HSE predicts that a Ga vacancy with added H near the interface of Al2O3 on As-terminated In0.5Ga0.5As(001) (5.4 Å into the In0.5Ga0.5As from interface 1, the upper As-terminated (001) face of In0.5Ga0.5As against Al2O3) (remark: one site in one model; the defect moves or rebonds away from this site; not checked against measurements) has a binding energy (positive if bound) relative to a free H atom (Fermi level at the CBM of In0.5Ga0.5As) of 2.80 eV.